Simulation summary

[HSE] Ga-vacancy defect near the interface of a pseudomorphically strained Al₀.₂₅Ga₀.₇₅N epilayer on GaN(0001), 1.6 Å into the Al0.25Ga0.75N from interface 1, the Ga face, (0001), of GaN against Al0.25Ga0.75N, at a site bonded to 4 N (remark: one site in one model; this method missed its lab check): optical (vertical) defect level for charge -1 → -2, referenced to the valence band edge of GaN = 2.36 eV, Franck-Condon shift in the final state of the -1 → -2 charge transition = 0.63 eV, optical (vertical) defect level for charge -2 → -1, referenced to the valence band edge of GaN = 1.20 eV, Franck-Condon shift in the final state of the -2 → -1 charge transition = 0.53 eV, configuration coordinate displacement ΔQ for the -1/-2 transition = 1.6 amu^½ Å
[HSE] Al vacancy near the heterointerface of Al₀.₅Ga₀.₅N grown pseudomorphically on GaN(0001), 3.5 Å into the Al0.5Ga0.5N from interface 2, the N face, (000-1), of GaN against Al0.5Ga0.5N, at a site bonded to 4 N (remark: one site in one model; one charge is only metastable; the defect moves or rebonds away from this site; not converged with the cell's size; this method missed its lab check): optical (vertical) defect level for charge +4 → +3, referenced to the valence band edge of GaN = 0.64 eV, Franck-Condon shift in the final state of the +4 → +3 charge transition = 0.74 eV, configuration coordinate displacement ΔQ for the +4/+3 transition = 1.9 amu^½ Å
[HSE] Ga-site vacancy close to the interface of SiO₂ on the polar GaN faces, 0.6 Å into the GaN from interface 1, the Ga face, (0001), of GaN against SiO2, at a site bonded to 3 N + 1 O (remark: one site in one model; a metastable level; a nearby site is lower; a lower state of another sort isn't counted; includes a wider rearrangement of the stack; this method missed its lab check): optical (vertical) defect level for charge -1 → -2, referenced to the valence band edge of GaN = 2.80 eV, Franck-Condon shift in the final state of the -1 → -2 charge transition = 0.77 eV, optical (vertical) defect level for charge -2 → -1, referenced to the valence band edge of GaN = 1.37 eV, Franck-Condon shift in the final state of the -2 → -1 charge transition = 0.67 eV, configuration coordinate displacement ΔQ for the -1/-2 transition = 2.1 amu^½ Å